Simulation summary

NiCuSb2 (P-3m1), (10-10) surface, sites: 1 | RPA, on RPBE's structures | RPA adsorption energy of H 0.07 eV | E<sub>ads</sub>^RPA(CO) -0.43 eV | E<sub>ads</sub>(H) − E<sub>ads</sub>(CO) (RPA) 0.50 eV
CsAuZn2 (R3m), (0001) surface, sites: 1 | RPA, on RPBE's structures (remark: relaxed again to a c axis 6% longer than its try's) | RPA adsorption energy of H -0.16 eV
Be3 Ir1 Pd2 (P4/mmm, no. 123), (001)-oriented surface | RPA, on RPBE's structures | RPA adsorption energy of H -0.18 eV | E<sub>ads</sub>^RPA(CO) -0.98 eV | E<sub>ads</sub>(H) − E<sub>ads</sub>(CO) (RPA) 0.79 eV
Ge1 Mg1 Ru1 (P4/nmm, no. 129), (001)-oriented surface, sites: 1 | RPA, on RPBE's structures | RPA adsorption energy of H -0.01 eV | E<sub>ads</sub>^RPA(CH<sub>3</sub>) 0.47 eV | E<sub>ads</sub>(H) − E<sub>ads</sub>(CH<sub>3</sub>) (RPA) -0.49 eV
Ca3Ru2O7 (Cmc21), (100) surface, sites: 1 | RPA, on RPBE's structures | RPA adsorption energy of H -0.41 eV
Pd1 Re3 (P6<sub>3</sub>/mmc, no. 194), (0001)-oriented surface | RPA, on RPBE's structures | RPA adsorption energy of H -0.89 eV | E<sub>ads</sub>^RPA(CO) -1.40 eV | E<sub>ads</sub>(H) − E<sub>ads</sub>(CO) (RPA) 0.51 eV
Zr5N6 (C2/m), (021) surface, sites: 1 | RPA, on RPBE's structures | RPA adsorption energy of H -0.43 eV
C3 N1 Ti4 (R-3m, no. 166), (0001)-oriented surface, sites: 1 | RPA, on RPBE's structures | RPA adsorption energy of H -0.78 eV